Simulation summary

| Formula | Symmetry | Functional | Computed bandgap energy [eV] |
|---|---|---|---|
| AgSbS | #62 | r2SCAN | 0.3 |
| TiIn | Pmma | LDA | 0.0 |